Computed values

## amorphous InGaZnO4, Ga atom (bonded to 5 O at 1.88 to 1.96 Å), defect-free, quenched sample 1
r2SCAN with semicore states results
remark: such values missed their lab check; a learned potential made the glass
⁷¹Ga quadrupolar coupling constant C_Q: 21.7 MHz